Computed values

At the r2SCAN+U level, triclinic CuCoScF₇ in P1 (remark: the magnetic order is undecided) shows a largest local moment of 2.65 μB, a net magnetization of 0.07 T and a magnetic energy difference ΔE = E_other − EFM (lowest-energy other order) of -17 meV per magnetic atom.

At the r2SCAN+rVV10 level, monoclinic Ag₃GaI₄ in P2₁/m shows a mean atomic volume of 32.9 Å³/atom.